DFT results

| Crystal | Symmetry | System | Method | Valence band maximum below the vacuum level [eV] |
|---|---|---|---|---|
| MgBa2H6(10-10) surface | P-3m1 | BaH termination above 2 H, from the bulk band edges | HSE06 | 3.58 |